Computed values

Task: estimate the RPBE//rev-vdW-DF2 result for the transfer of one hydrogen atom from adsorbed Mo(NH) to the Mo/N-terminated β-Mo$_{2}$N(001) surface to leave adsorbed MoN (remark: the program warned about an electronic state).
Answer: E$_{TS}$ − E$_{IS}$, with the adsorbed reactant as initial state 0.88 eV